[GLLB-SC] orthorhombic ordered Sn0.25Ge0.75O2 [Cmmm, #65]: mean electron mass = 0.24 m_e
[MS2] In3I2Br [P-6m2]: mean electron mass = 0.39 m_e
[GLLB-SC] orthorhombic sodium niobate [Amm2, #38]: mean electron mass = 0.60 m_e
[revPBE] trigonal ordered Ga0.25Al0.75N [P3m1, #156]: mean electron mass = 0.28 m_e